Simulation summary

compound	symmetry	theory	remark	result
PbO	P42/mnm	SevenNet-0 (machine-learned potential)	without LO-TO splitting	maximum zone-center phonon frequency (no LO-TO splitting) 283 cm^-1
Cs5AuO2Te	P4/mmm	OFR2	-	electron band mass 1.01 m0
Al3InSi2S2	C2	LDA	-	V/N 22.1 Å³/atom
Sc3As2	R-3m	r2SCAN-L	-	ΔEf -0.93 eV atom⁻¹